Calculated properties

* BaOsCoO6 [P312], (11-20) surface, 7.6 Å film: PBEsol total magnetic moment per atom 0.19 Bohr magnetons per atom
* SrFeB [No. 129], (100)-oriented surface, film thickness 3.7 Å: HSEsol (remark: doubtful) total magnetic moment per atom 0.56 Bohr magnetons per atom